Calculated properties

CoV(PO4)2 (P21/m) was studied in r²SCAN+U, where its gap slope with pressure equals -11.9 meV/GPa, its theoretical gap slope with log volume equals 0.71 eV, its log moment slope with log volume equals 0.02 and its hydrostatic bulk modulus equals 59.1 GPa.

Ca$_{2}$FeMgO$_{12}$Si$_{4}$ (C2) was studied in r²SCAN+U, where its gap slope with pressure equals 14.5 meV/GPa, its theoretical gap slope with log volume equals -1.62 eV, its theoretical least direct gap slope with log volume equals -1.63 eV, its log moment slope with log volume equals 0.00 and its hydrostatic bulk modulus equals 111 GPa.

Rb2Li3AlO4 (Ibam) was studied in DFT (r2SCAN), where its gap slope with pressure equals 151 meV/GPa, its theoretical gap slope with log volume equals -7.93 eV, its theoretical least direct gap slope with log volume equals -8.39 eV and its hydrostatic bulk modulus equals 52.4 GPa.

As$_{2}$CdHg$_{4}$I$_{4}$ (P2$_{1}$) was studied in r²SCAN+rVV10, where its gap slope with pressure equals 120 meV/GPa, its theoretical gap slope with log volume equals -3.24 eV, its theoretical least direct gap slope with log volume equals -3.24 eV and its hydrostatic bulk modulus equals 27.1 GPa.

Within DFT (r2SCAN), AlCuO$_{8}$S$_{2}$ (C2/m) is found to have a gap slope with pressure of -139 meV/GPa, a theoretical gap slope with log volume of 3.05 eV, a theoretical least direct gap slope with log volume of 2.51 eV and a hydrostatic bulk modulus of 22.0 GPa.

C$_{10}$H$_{11}$NO$_{2}$ (P$\bar{1}$) was studied in r²SCAN+rVV10, where its gap slope with pressure equals -135 meV/GPa, its theoretical gap slope with log volume equals 1.91 eV, its theoretical least direct gap slope with log volume equals 1.98 eV and its hydrostatic bulk modulus equals 14.2 GPa.

Within r²SCAN+rVV10, BiIn$_{3}$Te$_{6}$ (P2$_{1}$/m) is found to have a gap slope with pressure of -25.0 meV/GPa, a theoretical gap slope with log volume of 0.57 eV and a hydrostatic bulk modulus of 22.7 GPa.

Within r²SCAN+rVV10, ILuS (Pmmn) is found to have a gap slope with pressure of -164 meV/GPa, a theoretical gap slope with log volume of 2.66 eV, a theoretical least direct gap slope with log volume of 2.66 eV and a hydrostatic bulk modulus of 16.2 GPa.

Ba$_{2}$Se$_{4}$Zr (I4/mmm) was studied in r²SCAN+rVV10, where its gap slope with pressure equals -24.2 meV/GPa, its theoretical gap slope with log volume equals 1.29 eV, its theoretical least direct gap slope with log volume equals 2.27 eV and its hydrostatic bulk modulus equals 53.2 GPa.

K$_{3}$Na$_{3}$Nb$_{8}$O$_{35}$P$_{5}$ (R32) was studied in DFT (r2SCAN), where its gap slope with pressure equals -1.2 meV/GPa, its theoretical gap slope with log volume equals 0.12 eV, its theoretical least direct gap slope with log volume equals 0.16 eV and its hydrostatic bulk modulus equals 105 GPa.

Within DFT (r2SCAN), F$_{5}$GaIn$_{2}$ (P4/mmm) is found to have a gap slope with pressure of -185 meV/GPa, a theoretical gap slope with log volume of 4.77 eV, a theoretical least direct gap slope with log volume of 0.29 eV and a hydrostatic bulk modulus of 25.8 GPa.

Within DFT (r2SCAN), low-temperature monoclinic BaBiO$_{3}$ (P2$_{1}$/c) is found to have a gap slope with pressure of 0.9 meV/GPa, a theoretical gap slope with log volume of -0.10 eV, a theoretical least direct gap slope with log volume of -1.18 eV and a hydrostatic bulk modulus of 118 GPa. In experiments on BaBiO3 (C2/m), the bulk modulus is 157 GPa (high-pressure X-ray diffraction).

Eu$_{2}$GeS$_{4}$ (P2$_{1}$/m) was studied in DFT (r2SCAN), where its gap slope with pressure equals -55.6 meV/GPa, its theoretical gap slope with log volume equals 2.11 eV, its theoretical least direct gap slope with log volume equals 1.90 eV, its log moment slope with log volume equals 0.01 and its hydrostatic bulk modulus equals 37.9 GPa.

BaCa$_{2}$O$_{7}$Ti$_{2}$ (I4/mmm) was studied in DFT (r2SCAN), where its gap slope with pressure equals 12.8 meV/GPa, its theoretical gap slope with log volume equals -2.05 eV, its theoretical least direct gap slope with log volume equals -1.74 eV and its hydrostatic bulk modulus equals 160 GPa.

C$_{20}$H$_{17}$N$_{3}$O$_{3}$ (P1) was studied in r²SCAN+rVV10, where its gap slope with pressure equals 78.0 meV/GPa, its theoretical gap slope with log volume equals -0.93 eV, its theoretical least direct gap slope with log volume equals -1.10 eV and its hydrostatic bulk modulus equals 12.0 GPa.

Within r²SCAN+rVV10, Cd$_{4}$S$_{2}$SeTe (I$\bar{4}$2m) is found to have a gap slope with pressure of 38.1 meV/GPa, a theoretical gap slope with log volume of -2.08 eV, a theoretical least direct gap slope with log volume of -2.08 eV and a hydrostatic bulk modulus of 54.8 GPa.

Within DFT (r2SCAN), Bi$_{2}$CaO$_{9}$Sr$_{3}$ (P$\bar{1}$) is found to have a gap slope with pressure of 38.4 meV/GPa, a theoretical gap slope with log volume of -4.25 eV, a theoretical least direct gap slope with log volume of -4.37 eV and a hydrostatic bulk modulus of 111 GPa.

Ba$_{2}$O$_{7}$SrZr$_{2}$ (I4/mmm) was studied in DFT (r2SCAN), where its gap slope with pressure equals 15.6 meV/GPa, its theoretical gap slope with log volume equals -2.04 eV, its theoretical least direct gap slope with log volume equals -0.84 eV and its hydrostatic bulk modulus equals 131 GPa.

BaLaMgO$_{6}$Ru (I$\bar{4}$) was studied in DFT (r2SCAN), where its gap slope with pressure equals -11.3 meV/GPa, its theoretical gap slope with log volume equals 1.70 eV, its theoretical least direct gap slope with log volume equals 1.52 eV, its log moment slope with log volume equals 0.15 and its hydrostatic bulk modulus equals 151 GPa.

Within DFT (r2SCAN), CoCrMgS$_{4}$ (Imma) is found to have a gap slope with pressure of -8.1 meV/GPa, a theoretical gap slope with log volume of 0.77 eV, a theoretical least direct gap slope with log volume of 1.23 eV, a log moment slope with log volume of 0.36 and a hydrostatic bulk modulus of 95.2 GPa.

Cu$_{3}$O$_{16}$P$_{4}$Pb$_{3}$ (C2/c) was studied in DFT (r2SCAN), where its gap slope with pressure equals 10.3 meV/GPa, its theoretical gap slope with log volume equals -0.69 eV, its theoretical least direct gap slope with log volume equals -0.85 eV, its log moment slope with log volume equals 0.07 and its hydrostatic bulk modulus equals 66.6 GPa.

Within DFT (r2SCAN), TlC3H2S (P-1) is found to have a gap slope with pressure of -45.4 meV/GPa, a theoretical gap slope with log volume of 0.76 eV, a theoretical least direct gap slope with log volume of 0.30 eV and a hydrostatic bulk modulus of 16.8 GPa.

Within r²SCAN+rVV10, Fe$_{4}$Se$_{3}$Te (Amm2) is found to have a gap slope with pressure of -63.5 meV/GPa, a theoretical gap slope with log volume of 1.47 eV, a theoretical least direct gap slope with log volume of 1.31 eV, a log moment slope with log volume of 0.19 and a hydrostatic bulk modulus of 23.1 GPa.

Cd$_{3}$HgTe$_{4}$ (P$\bar{4}$3m) was studied in r²SCAN+rVV10, where its gap slope with pressure equals 66.4 meV/GPa, its theoretical gap slope with log volume equals -2.85 eV, its theoretical least direct gap slope with log volume equals -2.85 eV and its hydrostatic bulk modulus equals 42.9 GPa.

Within DFT (r2SCAN), O$_{7}$Se$_{2}$Tb$_{2}$ (P4$_{2}$/ncm) (remark: 4f levels left out) is found to have a gap slope with pressure of -52.9 meV/GPa, a theoretical gap slope with log volume of 6.10 eV, a theoretical least direct gap slope with log volume of 6.10 eV and a hydrostatic bulk modulus of 115 GPa.

Within r²SCAN+U+rVV10, C$_{4}$H$_{6}$FeO$_{6}$ (P2$_{1}$2$_{1}$2$_{1}$) is found to have a gap slope with pressure of -32.4 meV/GPa, a theoretical gap slope with log volume of 1.15 eV, a theoretical least direct gap slope with log volume of 1.09 eV, a log moment slope with log volume of 0.00 and a hydrostatic bulk modulus of 35.4 GPa.

Within DFT (r2SCAN), Ba$_{4}$BiO$_{8}$Sb (Cmmm) is found to have a gap slope with pressure of 7.9 meV/GPa, a theoretical gap slope with log volume of -0.80 eV, a theoretical least direct gap slope with log volume of -2.35 eV and a hydrostatic bulk modulus of 101 GPa.

Within r²SCAN+rVV10, CoCs$_{2}$Se$_{2}$ (Ibam) is found to have a gap slope with pressure of -38.9 meV/GPa, a theoretical gap slope with log volume of 0.88 eV, a theoretical least direct gap slope with log volume of 0.80 eV, a log moment slope with log volume of 0.18 and a hydrostatic bulk modulus of 22.5 GPa.

Sc3GaS6 (Cmc21) was studied in DFT (r2SCAN), where its gap slope with pressure equals -24.3 meV/GPa, its theoretical gap slope with log volume equals 1.84 eV, its theoretical least direct gap slope with log volume equals 1.84 eV and its hydrostatic bulk modulus equals 75.5 GPa.

Within DFT (r2SCAN), Zn3O(SO4)2 (Cmcm) is found to have a gap slope with pressure of 41.3 meV/GPa, a theoretical gap slope with log volume of -3.29 eV, a theoretical least direct gap slope with log volume of -3.29 eV and a hydrostatic bulk modulus of 79.7 GPa.

Within DFT (r2SCAN), CsF$_{2}$O$_{2}$P (Pnma) is found to have a gap slope with pressure of 161 meV/GPa, a theoretical gap slope with log volume of -2.43 eV, a theoretical least direct gap slope with log volume of -2.42 eV and a hydrostatic bulk modulus of 15.1 GPa.

Within r²SCAN+rVV10, BaSe$_{4}$SiSr (P2$_{1}$/m) is found to have a gap slope with pressure of -26.1 meV/GPa, a theoretical gap slope with log volume of 0.82 eV, a theoretical least direct gap slope with log volume of 0.82 eV and a hydrostatic bulk modulus of 31.3 GPa.